* cubic K$_2$FrAs (#225): DFT (r2SCAN) ρ 4.25 g/cc, energy relative to the most stable decomposition products 24 meV per atom
* cubic PdGe (#198): DFT (r2SCAN) ρ 9.46 g/cc, cohesive energy 4.25 eV per atom, density of states at the Fermi energy 0.249 per eV per atom